Simulation summary

Formula, System, Functional, Remark, Result
"indium gallium oxide (amorphous, 1 In per 5 Ga)", "O atom (bonded to 1 In and 2 Ga; 3.92 Å from the defect) at an O vacancy holding one H (charge -1; as H on metal; the missing O was bonded to 1 In and 2 Ga; nearest metals In at 1.8 Å, Ga at 2.0 Å, Ga at 2.2 Å, Ga at 3.3 Å and Ga at 3.5 Å)", DFT (r2SCAN), "such values missed their lab check; a learned potential made the glass; metals trap two of the electrons, and in HSE06 such forms are almost never as stable as charge +1", nuclear quadrupole coupling constant C_Q of ¹⁷O 4.98 MHz; quadrupolar asymmetry parameter ηQ 0.61
"indium zinc oxide (amorphous, 2 In per 1 Zn)", "O atom (bonded to 3 In; 2.82 Å from the defect) at two interstitial H from a split H2 (charge 0; as one H on metal and a hydroxyl; the metals nearest to either H are Zn at 1.7 Å, In at 2.1 Å, In at 2.6 Å, In at 2.8 Å and In at 2.9 Å)", DFT (r2SCAN), such values missed their lab check; a learned potential made the glass, nuclear quadrupole coupling constant C_Q of ¹⁷O 5.11 MHz; quadrupolar asymmetry parameter ηQ 0.61
"gallium zinc oxide (amorphous, 5 Ga per 1 Zn)", "O atom (bonded to 3 Ga; 2.75 Å from the defect) at an O vacancy with one H 2.2 Å away (charge -1; as H on metal; the missing O was bonded to 2 Ga and 1 Zn; the metals nearest to the vacant site are Ga at 1.6 Å, Ga at 1.7 Å, Zn at 2.4 Å, Ga at 3.0 Å and Ga at 3.1 Å)", DFT (r2SCAN), such values missed their lab check; a learned potential made the glass; metals trap two of the electrons, nuclear quadrupole coupling constant C_Q of ¹⁷O 6.08 MHz; quadrupolar asymmetry parameter ηQ 0.37
"gallium zinc oxide (amorphous, 1 Ga per 1 Zn)", "O atom (bonded to 2 Ga and 1 Zn; 2.82 Å from the defect) at an O vacancy holding two H (charge +2; as one H on metal and a hydroxyl; the missing O was bonded to 1 Ga and 2 Zn; nearest metals Ga at 1.7 Å, Zn at 2.1 Å, Zn at 2.1 Å, Zn at 2.9 Å and Zn at 3.8 Å)", HSE06 on r2SCAN geometries, such values missed their lab check; a learned potential made the glass, nuclear quadrupole coupling constant C_Q of ¹⁷O 5.40 MHz
amorphous phase of In-Ga-Zn-O with 2:3:1 cation stoichiometry, "O atom (bonded to 1 In and 2 Ga at 1.91 to 2.11 Å), defect-free, quenched sample 8", HSE06 on r2SCAN geometries, such values missed their lab check; a learned potential made the glass, nuclear quadrupole coupling constant C_Q of ¹⁷O 5.05 MHz
amorphous Ga-Zn oxide (Ga:Zn = 2:1), "O atom (bonded to 1 Ga and 2 Zn; 2.82 Å from the defect) (the higher in coupling of 2 such) at an O vacancy holding two H (charge 0; as two H on metals; the missing O was bonded to 2 Ga and 1 Zn; nearest metals Ga at 2.0 Å, Zn at 2.0 Å, Ga at 2.3 Å, Ga at 3.2 Å and Ga at 3.2 Å)", LAK on r2SCAN geometries, such values missed their lab check; a learned potential made the glass, nuclear quadrupole coupling constant C_Q of ¹⁷O 5.10 MHz
amorphous phase of In-Ga-Zn-O with 1:3:6 cation stoichiometry, "O atom (bonded to 1 In, 2 Ga and 1 Zn; 3.42 Å from the defect) at an O vacancy holding two H (charge +2; as one H on metal and a hydroxyl; the missing O was bonded to 3 In and 1 Zn; nearest metals In at 2.2 Å, In at 2.4 Å, Zn at 2.5 Å, In at 3.1 Å and In at 3.2 Å)", HSE06 on r2SCAN geometries, such values missed their lab check; a learned potential made the glass, nuclear quadrupole coupling constant C_Q of ¹⁷O -1.81 MHz
a-InGaZnO₄ model prepared by cooling at 3 K/ps, "O atom (bonded to 3 In and 1 Zn; 3.88 Å from the defect) at an O vacancy (charge +2; the missing O was bonded to 1 Ga and 2 Zn; nearest metals Zn at 2.2 Å, Ga at 2.7 Å, Zn at 2.8 Å, Zn at 3.0 Å and Ga at 3.5 Å)", HSE06 on r2SCAN geometries, "such values missed their lab check; a learned potential made the glass; includes a lasting rearrangement of the glass; the sign means little, as η is near 1", nuclear quadrupole coupling constant C_Q of ¹⁷O 1.77 MHz